DFT results

compound & system & theory & remark & sole stable charge state within the In$_{0.5}$Ga$_{0.5}$As band gap [e] \\
\hline
missing As atom near the interface of Al$_{2}$O$_{3}$ on In$_{0.5}$Ga$_{0.5}$As(001) terminated by cations & depth 7.9 Å in In$_{0.5}$Ga$_{0.5}$As from interface 1, upper cation-terminated In$_{0.5}$Ga$_{0.5}$As(001)/Al$_{2}$O$_{3}$ interface & r2SCAN meta-GGA & one site in one model; shallow levels aren't counted & 1 \\